DFT results

Formula	Space group	System	Functional	Remark	Result	experiment
MgZnCd2Te4	Amm2	-	DFT (PBEsol)	doubtful	direction-averaged optical dielectric constant 8.062; static refractive index n(0) averaged over directions 2.839	-
MgSc3Ru2	P4/mmm	-	AM05	-	density of states within about 0.2 eV of the Fermi energy 0.627 states/eV per atom	-
Rb4H3Cl	Pm-3m	-	PET-OMAD-S (machine-learned potential)	-	mean atomic volume 30.1 Å^3/atom	-
MgCdO2	R-3m	+1% biaxial strain in the (0001) plane	DFT-LDA	-	strain energy per atom 2.011 meV per atom; average in-plane stress (tensile positive) 2.926 GPa	-
Ba2LiCu	P4/mmm	-	PET-MAD-S 1.6 (machine-learned potential)	-	lowest zone-center optical phonon frequency (negative if imaginary) 46.64 cm^-1	-
PbRe2O6	P-31m	-	DFT-LDA	-	density of states within about 0.2 eV of the Fermi energy 0.753 states/eV per atom; spin polarisation in the vicinity of the Fermi level -24.38 %; maximum site-projected spin moment 0.323 Bohr magnetons	-
NbW3Ni2Al6	R3m	-	r2SCAN meta-GGA	-	formation energy from the elements -0.38 eV atom⁻¹	-
KNa2TlBrCl3	Pm	+3% biaxial strain in the (001) plane, other dimensions held	CAM-B3LYP	-	theoretical Eg (direct) 7.483 eV; strain energy per atom 6.554 meV per atom; average in-plane stress (tensile positive) 1.140 GPa	-
Zr2RhAu	P4/mmm	-	DFT-LDA	-	density of states within about 0.2 eV of the Fermi energy 0.953 states/eV per atom; mean magnitude of the group velocity on the Fermi surface 4.753 10⁵ m/s	-
InAl6N7	R3m	+0.5% uniaxial strain along [0001]	DFT (PBEsol)	-	theoretical band-gap energy 1.32 eV	-
V2CrCo6Al3	Immm	-	r²SCAN+rVV10	-	net spin moment 0.58 μB/atom	-
Rb4HCl3	Cmmm	at 8 GPa	DFT (PBEsol)	-	lowest zone-center optical phonon frequency (negative if imaginary) -25.64 cm^-1; direction-averaged optical dielectric constant 2.840; static refractive index n(0) averaged over directions 1.685	-
AlPt	P4/mmm	-	DFT (PBEsol)	doubtful	mean magnitude of the group velocity on the Fermi surface 9.448 10⁵ m/s	-
Cd2SeS	P-4m2	-	PET-OMAD-S+D3(BJ) (machine-learned potential)	-	mean atomic volume 25.6 Å^3/atom	-
Y2PtZn	Amm2	-	DFT (PBEsol)	-	room-temperature resistivity 39.3 μΩ cm	-
Zr2Co2Cu	Immm	-	DFT-LDA	-	theoretical band-gap energy 0.00 eV	-
W2RuAl	I4/mmm	-	r2SCAN meta-GGA	-	mean atomic volume 14.9 Å^3/atom	-
CsKGe2F6	Pm	-	HISS	-	theoretical band-gap energy 5.10 eV	-
KO3At	R3c	-	DFT (PBEsol)	-	theoretical band-gap energy 0.80 eV	-
Au2Ga2GeO6	C2/m	at 9 GPa	HSE06 hybrid DFT	-	theoretical Eg (direct) 1.593 eV	-
RbAgZnS2	C2/c	-	PET-OMat-S+D3(BJ) (machine-learned potential)	without LO-TO splitting	ω_max(Γ) 332 cm^-1	-
CaAuF5	P-1	-	DFT (PBEsol)	without LO-TO splitting	ω_max(Γ) 598 cm^-1	-
zinc blende InP	-	+2% biaxial strain in the (110) plane, other dimensions held	HSE06 hybrid DFT	-	theoretical Eg (direct) 1.041 eV; strain energy per atom 10.20 meV per atom; average in-plane stress (tensile positive) 3.047 GPa	unstrained InP (sphalerite, F-43m): band gap = 1.3 eV
PbGe2Te3	Cm	-2% biaxial strain in the (001) plane	DFT (PBEsol)	-	mean atomic volume 28.5 Å^3/atom	-
Ir5Pt3	P4/mmm	-	r²SCAN-L	-	theoretical band-gap energy 0.00 eV	-
tetragonal copper nitroprusside (FeCuC5N6O)	-	-1.2% biaxial strain in the (001) plane	PBEsol+U	-	net spin moment 0.07 μB/atom	-
KLiSe	P-6m2	on the lattice of KLiS	HSE06 hybrid DFT	-	theoretical Eg (direct) 3.462 eV	-
Ga2Al2Te5Se	Cm	-	r²SCAN+D3(BJ)	-	theoretical band-gap energy 1.13 eV	-
TiPtS2Se2	P-3m1	at 1.5 GPa	HSE06+D3(BJ)	-	density of states within about 0.2 eV of the Fermi energy 0.094 states/eV per atom	-
LiBa4CuC2O10	I-42m	-0.75% uniaxial strain along [100]	r2SCAN meta-GGA	-	lowest zone-center optical phonon frequency (negative if imaginary) 59.52 cm^-1	-
BTeF	Amm2	-	DD-r²SCANH	-	theoretical band-gap energy 3.00 eV	-
MgHfO3	R3c	on the lattice of MgTiO3	r²SCANh	-	theoretical band-gap energy 7.01 eV	-